Calculated properties

Calculations on Sc6Sn2O in Fm-3m with r2SCAN yield a Sc-site Vzz of -3.54 ×10²¹ V/m², a Sc-site field-gradient asymmetry parameter of 0.00, a magnitude of CQ(Sc) of 18.8 MHz, a highest nuclear quadrupole resonance frequency of scandium of 4.03 MHz, a Sn-site Vzz of 0.00 ×10²¹ V/m² and an O-site Vzz of 0.00 ×10²¹ V/m².

Calculations on Ba2N2Se in C2/c with r2SCAN+rVV10 yield a band-gap shift per unit pressure of 9.1 meV/GPa, a calculated volumetric deformation potential of the energy gap of -0.40 eV, a calculated dE_g^dir/d ln V of -0.23 eV, a slope of ln(magnetic moment) vs. ln(volume) of 0.28 and a bulk modulus of 44.4 GPa.

Calculations on ZnAuF6 in P2_1/c with r2SCAN yield a Weiss temperature of -16 K.

Calculations on Sc3Ag2In in P4/mmm with r2SCAN yield a V/N of 20.8 A^3/atom.